HSE06 hybrid DFT gives a neutral missing Al atom (VAl) (site 1 of 3) in In4Al3Sb7 (Cm, No. 8) (simulation box of 42 atoms) a calculated widest gap near the Fermi level of 0.804 eV and a calculated gap between filled and empty levels of 0.000 eV.
r2SCAN meta-GGA gives Ge substituting for Nb in Li3NbO4 (I-43m) (1 in 4) a lattice constant a of 8.333 Å, a mean distance from the doped site to its 3 nearest neighbours of 1.853 Å and a change in volume per atom of -1.868 %.
HSE06 hybrid DFT gives Ag incorporated on the Rh sublattice (AgRh) in YRhBi2 (C2/m, No. 12) (substituted fraction x = 1/8) (remark: doubtful: the cells may differ in a second way, such as a distortion that only some of them made, so their differences needn't come from the stated change) a density of states within about 0.4 eV of the Fermi level of 0.397 states/eV per atom.
vdW-DF2 predicts that Li2Ba2BiSb (Imma, No. 74) (remark: doubtful: it includes the strain energy of another functional's geometry) has an energy of mixing from LiBaBi and LiBaSb in the P4/nmm structure of 1.302 meV/atom.
r2SCAN meta-GGA gives BaCoO2 (P3_121, No. 152) a largest spin moment on one atom of 2.451 μB.
HSE06 hybrid DFT gives Bi2VSbO8 (I-4, No. 82) a shear modulus (Hill average) of 32.91 GPa, a Young's modulus (Hill average) of 91.30 GPa, a Poisson's ratio (Hill average) of 0.387, a longitudinal speed of sound in a polycrystal of 4.866 km/s, a transverse speed of sound in a polycrystal of 2.088 km/s and an elastic Debye temperature of 297.4 K.
r2SCAN+SOC predicts that a neutral missing Sb atom (VSb) (site 7 of 8) in Ga7AlSb8 (R3m, No. 160) (simulation box of 48 atoms) has a calculated gap between filled and empty levels of 0.000 eV.
r2SCAN meta-GGA gives a neutral Te antisite on the In site (TeIn) (next to 6 Te) in In2HgTe2 (P-1, No. 2) (simulation box of 30 atoms) a density of states within about 0.4 eV of the Fermi level of 0.343 states/eV per atom.
PET-OMat-S (machine-learned potential) predicts that a neutral Ni vacancy (next to 2 Pt and 6 Sn) in Pt2Ni3Sn4 (P3m1) (36-atom cell, from the pure elements) has a formation energy of 0.9 eV.
DFT (PBEsol) predicts that a neutral missing Co atom (VCo) in Sc6RuCo (I4/mmm, No. 139) (simulation box of 32 atoms) has a density of states within about 0.4 eV of the Fermi level of 1.262 states/eV per atom, a spin polarisation near the Fermi level of 1.75 % and a largest spin moment on one atom of 0.201 μB.
r2SCAN+rVV10 gives TlO4Br(001) surface (Pnma, No. 62) (thickness t = 11.4 Å) (remark: doubtful: it includes the strain energy of another functional's geometry) a surface energy of 0.2 J/m2.
DSH predicts that CsNa2P (Pmmn, No. 59) has a calculated widest gap near the Fermi level of 1.326 eV and a calculated gap between filled and empty levels of 1.326 eV.
r2SCAN+rVV10 predicts that Fe3Co3Ni(110) surface (I4mm, No. 107) (thickness t = 6.9 Å) has a work function of 4.5 eV.
HSE06 hybrid DFT predicts that Ga incorporated on the Al sublattice (GaAl) (site 2 of 2) in In3Al2Sb5 (R3m, No. 160) (substituted fraction x = 1/8) has a substitution energy of 0.1 eV.
HISS predicts that Ga2Al3PAs4(11-20) surface (R3m, No. 160) (thickness t = 4.0 Å) has an ionization potential of 6.3 eV.
DFT (PBEsol) gives a neutral C interstitial in Sc2HfN3 (P-3m1) (24-atom cell, from the pure elements) a formation energy of 5.2 eV.
HSE06 hybrid DFT gives CaGa2Al2(100) surface (P4/nmm, No. 129) (thickness t = 4.3 Å) (remark: doubtful: it includes the strain energy of another functional's geometry) a surface energy of 0.8 J/m2.
WC gives a neutral missing Hf atom (VHf) (10-fold site) in a sheet of Hf3Se2 (simulation box of 20 atoms) a work function of 4.2 eV.
r2SCAN+SOC gives Ta3Mo3C4(110) surface (P4mm, No. 99) (thickness t = 8.8 Å) a density of states within about 0.2 eV of the Fermi level of 0.468 states/eV per atom.
vdW-DF3-opt2 predicts that Cd2Hg2Mg5ZnSe10 (Pm, No. 6) (remark: doubtful: it includes the strain energy of another functional's geometry) has a formation energy of -0.9 eV/atom.
TASK gives PbB2Se4(100) surface (I422, No. 97) (thickness t = 11.1 Å) a calculated smallest direct gap of 2.556 eV.
HSE06 hybrid DFT gives ScHfN(11-20) surface (P3m1, No. 156) (thickness t = 4.8 Å) a calculated band gap of 0.0 eV.
DFT-LDA gives Pd substituting for Al in AlB2 (P6/mmm) (1 in 24) (remark: doubtful: it includes the strain energy of another functional's geometry) a substitution energy of 0.6 eV.
PBEsol+DMFT gives K2TiFeO6 (P4mm) a largest lasting moment of a d shell in the paramagnet of 2.643 μB and a largest instantaneous moment of a d shell of 2.966 μB.